Formula	Symmetry	Method	Total magnetic moment per atom [Bohr magnetons per atom]
UCo2Ni2Pb	No. 44	BEEF-vdW	0.00